formula & symmetry & system & functional & remark & substitutional energy [eV] \\
\hline
AlTi$_3$C$_2$ MAX phase & - & point defect $\mathrm{Zr_{Ti}}$ (3-fold site), 1 in every 24 substituted & r²SCAN+rVV10 & - & 0.46 \\
Cd4Hg2SSe5 & P3m1 & Te substituting for Se (site 5 of 5), 1 in 15 & PW91 & doubtful: it includes the strain energy of another functional's geometry & 0.37 \\
4H-CdI2 & P63mc & S substituting for I (site 1 of 2), 1 in 16 & PBE+D3 & doubtful: it includes the strain energy of another functional's geometry & 1.95 \\
wurtzite InP & - & point defect $\mathrm{Pb_{In}}$, 1 in every 18 substituted & GGA-PBE & doubtful & 1.28 \\
beta-AuSe & C2/m & Sb substituting for Se, 1 in 18 & PBE+D3(BJ) & - & 0.21 \\
Cr3TaCN3 & P3m1 & Si substituting for C, 1 in 4 & GGA-PBEsol & - & 2.48 \\
GaAlNb$_6$ & Pm$\bar{3}$, cubic & point defect $\mathrm{Pb_{Ga}}$, 1 in every 4 substituted & GGA-PBEsol & - & 1.14 \\
HfZrS3Se & P3m1 & As substituting for S (site 1 of 3), 1 in 12 & PBE+D3(BJ) & - & 2.74 \\